PBEsol run on MoW5Pt2 (space group C2/m) finished: bulk modulus = 306 GPa